Simulation summary

SiHI2 adsorbed on Si-terminated PtSi(011) (axes b < a < c) precovered with 4.4 PF3 per nm², cell cross-section 1.58 nm^2
functional: rev-vdW-DF2
remark: the layer rearranges into a lower form than its reference; an adsorbed state may be short-lived; the search may have missed a lower arrangement of the layer
shortest bond from adsorbate I to surface Si: 2.73 Å
shortest bond from adsorbate Si to surface Si: 2.41 Å
longest I-Si bond length within the adsorbate: 2.55 Å
Si-H bond length within the adsorbate: 1.49 Å